crystal, space group, case, method, remark, result
Ra-Sn compound Ra₂Sn, "Fm3̄m, #225", "(1 1 1) surface plane, thickness t = 19.6 Å", r²SCAN+SOC, -, specific surface energy 0.30 J m-2
Nb-Co compound NbCo₅, "F4̄3m, #216", "neutral B in an interstitial position, 24-atom cell, Nb-rich growth conditions", r2SCAN, doubtful: it includes the strain energy of another functional's geometry, defect formation energy 1.00 eV
lanthanum iron aluminum carbide La₂Fe₂Al₂C, "C2/m, #12", -, PBEsol, -, formation energy -0.30 eV atom⁻¹
CaTaPd6, P4/mmm, -, PBEsol, doubtful, average DOS within approximately ±0.4 eV of the Fermi level 0.332 states/eV per atom